{"compound": "TaLaBa₂O₆", "space_group": "C2/m", "system": "(001)-plane biaxial strain: -2%", "method": "PET-MAD-S 1.6 (machine-learned potential)", "volume per atom [Å^3/atom]": 15.8}
{"compound": "MoVS2Se2", "space_group": "P3m1", "system": "-3% biaxial strain in the (0001) plane", "method": "PBE+D3(BJ)", "ε⊥ (normal to the (0001) plane) [%]": 1.416}